First-principles data

dimorphite (As4S3), temperature: 600, bands: hse06, doping: 21
functional: Boltzmann transport at a constant relaxation time (r2SCAN's bands fitted to HSE06's, with spin-orbit coupling)
Seebeck coefficient with 10²¹ holes per cm³ at 600 K from the bands alone: 109 μV/K
conductivity mass with 10²¹ holes per cm³ at 600 K: 2.10 mₑ
complexity factor with 10²¹ holes per cm³ at 600 K: 0.9
peak power factor with holes at 600 K for 10 fs: 17.8 μW/(cm K²)
peak power factor with holes at 600 K for 10 fs along the best axis: 30.9 μW/(cm K²)
ratio of the best axis's peak power factor with holes at 600 K to the worst axis's at that doping: 8.9

CsRb4SnP3 (C2/m)
functional: r2SCAN+rVV10
density: 3.82 g/cm³
energy above competing phases: 39 meV/atom
cohesive energy: 2.48 eV/atom

tetragonal ZnAl2SiN4 (I-42m), temperature: 300, grain: 20
functional: r²SCAN
lattice thermal conductivity along c at 300 K by the Boltzmann equation in r2SCAN: 72.41 W/(m K)

Nb3TeBr3Cl4 (P3m1)
functional: r2SCAN, static, by perturbation theory
largest static d for like polarisations: 209.34 pm/V
powder-averaged static d: 85.27 pm/V

hexagonal TaAu2 (11-20) (P6/mmm)
functional: r2SCAN+rVV10
work function: 5.47 eV

Ag2InGaTe2Se2 (Pc)
functional: r²SCAN
formation energy: -0.44 eV/atom

triclinic Ca2V2O7 (P-1)
functional: r²SCAN
density: 3.38 g/cm³
energy above competing phases: -46 meV/atom
cohesive energy: 6.05 eV/atom

monoclinic Na2Zn4W4SiO16F6 (C2/m)
functional: r2SCANh
static dielectric constant: 15.0

cubic PtBe5 (F-43m)
functional: r²SCAN
volume: 8.8 Å³/atom

orthorhombic Be2Si3CN4 (Cmc2_1)
functional: HSE06
magnetic moment: 0.00 μB/atom

tetragonal Zr3W4N12 (110) (P4/nbm)
functional: r²SCAN
remark: may be polar
surface energy: 1.42 J/m2

LaYSbTe (R3m)
functional: r2SCAN+rVV10
formation energy: -1.62 eV/atom

monoclinic CaV4O11 (C2/m)
functional: r²SCAN
electronic permittivity by r2SCAN: 3.85

tetragonal Sc2CuN (I4mm)
functional: r²SCAN
density: 4.92 g/cm³
energy above competing phases: 23 meV/atom
cohesive energy: 5.39 eV/atom
states at Fermi level: 0.34 per eV per atom

Ge5P6 (C2/m), (101) surface
functional: r²SCAN
remark: may be polar
surface energy: 0.38 J/m2

cubic KBaHgAs (F-43m)
functional: r2SCAN+rVV10
bulk modulus: 31 GPa